Calculated properties

r2SCAN gives SrMg$_{2}$Al$_{2}$N$_{4}$ (Cm, no. 8) an elastic constant C$_{44}$ of 87.1 GPa, an elastic constant C$_{55}$ of 113 GPa, an elastic constant C$_{66}$ of 91.6 GPa, an elastic constant C$_{15}$ of 1.0 GPa, an elastic constant C$_{25}$ of -1.8 GPa and an elastic constant C$_{35}$ of 0.2 GPa.